Simulation summary

formula & theory & remark & thermochemical threshold energy at 0 K [eV] \\
\hline
electron-induced dipolar dissociation of gaseous B(OH)$_{2}$ into B(OH)⁺ and OH⁻ & CCSD(T)//ωB97X-D3(BJ) & not checked against measurements & 12.07 \\
gas-phase ion-pair formation e⁻ + Si(NEt2)(OMe)2 → Si(OMe)2⁺ + NEt2⁻ + e⁻ & B2GP-PLYP-D3(BJ)//ωB97X-D3(BJ) & not checked against measurements & 9.69 \\